Within DFT (r2SCAN), Th5As4Se in Immm is found to have a r2SCAN square-wire resistivity ρ (w = 8 nm, T = 300 K) of 27.5 uOhm cm. Within DFT (r2SCAN), Cu5ZnP in P4/mmm is found to have a r2SCAN square-wire resistivity ρ (w = 8 nm, T = 300 K) of 19.7 uOhm cm. Within DFT (r2SCAN), ruthenium diboride (RuB2) in Pmmn is found to have a r2SCAN square-wire resistivity ρ (w = 8 nm, T = 300 K) of 40.6 uOhm cm. ZrTi2SnN in Cmcm was studied in DFT (r2SCAN), where its r2SCAN square-wire resistivity ρ (w = 8 nm, T = 300 K) equals 30.5 uOhm cm. Zr4N3 in R-3m was studied in DFT (r2SCAN), where its r2SCAN square-wire resistivity ρ (w = 8 nm, T = 300 K) equals 62.9 uOhm cm.